Simulation summary

| Formula | Symmetry | Theory | Result |
|---|---|---|---|
| Sr7Ir4O15 | R32 | r²SCAN | bulk modulus B0 105 GPa |
| GeV2O5 | Cmcm | r²SCAN | volumetric mass density 4.80 g/cm3; energy above the convex hull of competing phases 55 meV/atom; E_coh 5.72 eV atom⁻¹ |